Calculated properties

Compound  Space group  Functional  Result
ErGa3 intermetallic  #221  PBEsol, Reuss's bound at 300 K  PBEsol Reuss bulk modulus KR at 300 K 73 GPa
Cs2SnF6  P-3m1  r²SCAN  ion-clamped dielectric constant (r²SCAN) 2.14
BiPS4  #2  r2SCAN, of the electrons alone  optical birefringence 0.691; refr. index 2.587
pyrite-type CuSe2  -  r²SCAN  resistivity ρ at 300 K 55 μΩ-cm
Li3Zn intermetallic  #166  r²SCAN  crystal density 2.17 g/cm^3; decomposition energy ΔEd (compound minus competing phases) 17 meV atom⁻¹; crystal binding energy relative to isolated atoms 1.64 eV/atom; N(EF) 0.35 per eV per atom
TcRh3 intermetallic  #166  phonons alone in r2SCAN, at 300 K  electron mean free path λ at 300 K (r2SCAN) 5.0 nm
zirconium selenide (Zr2Se3)  #166  r2SCAN+D4  V/N 24 Å^3/atom
potassium fluoride (KF3)  #140  r²SCAN  crystal density 2.55 g/cm^3; crystal binding energy relative to isolated atoms 2.42 eV/atom